formula, system, theory, remark, shortest adsorbate–surface N–Hf distance [angstrom], maximum change in N–H bond length upon adsorption [angstrom]
NH2 adsorbed on a clean amorphous HfO2 surface, "coverage 0.84 per nm², intact", r2SCAN+rVV10, "one small patch, and a learned potential made the glass", 2.24, -0.012